Calculated properties

According to r2SCAN+rVV10, Sm3TmO6 (R-3) (remark: 4f moments left out) has a magnetic moment per atom of 0.00 μ_B/atom.
According to r2SCAN+rVV10, the (111) surface of NiB (Cmcm) (no spin) has a work function φ of 5.34 eV.
At the G₀W₀@r2SCAN level, Al2SbP (I-42d) shows a calculated electronic energy gap Eg in the G0W0 approximation of 2.06 eV.
According to r2SCAN, Li3UO4 (I4/mmm) has a crystal density of 6.42 g/cm^3, an energy relative to competing phases of -37 meV per atom and a cohesive energy Ec of 5.51 eV per atom.
According to r2SCAN, CdZn(CO3)2 (R-3) has a bulk elastic modulus of 120 GPa.
At the RPBE level, a (10-10)-oriented Sc3GaN2 surface (P6_3/mmc) (remark: on (10−10), next to Sc) shows a dissociative adsorption barrier of gas-phase H2 (RPBE) of 0.34 eV and a RPBE transition-state energy for H2 dissociation of 0.34 eV.
At the r2SCAN level, Ti6Co7 (R-3m) shows a largest atomic magnetic moment of 1.60 Bohr magnetons, a magnetization of 0.40 T and a modulus of the electron spin polarization P(EF) of 10 %.
According to the study of doping limits (r2SCAN, against HSE06's band edges), chalcopyrite CuAlS2 (I-42d) has an E_CBM − E_pin for n-type doping of 1.47 eV, an E_pin(p-type) − E_VBM of -0.28 eV and a larger of the n-type and p-type doping limits of 1.47 eV.
At the r2SCAN level, Y35BiMo6O72 (P1) shows a magnetic moment per atom of 0.00 μ_B/atom.
At the r2SCAN level, a (01-12)-oriented Ca2Rh3Zn surface (R-3m) shows a work function φ of 3.37 eV.
At the r2SCAN+rVV10 level, YCu2Te3 (C2/m) shows a volume of 25.8 Å³ per atom.
At the r2SCAN+U, at the ground state's structure level, Ba2Mg(BO3)2 (R-3m) shows an estimated EC − E_5d(Ce³⁺) of 1.54 eV.